DFT results

- GdIr2Si2 (No. 139), +2% biaxial strain in the (001) plane: r2SCAN meta-GGA total magnetic moment per atom 0.00 μB per atom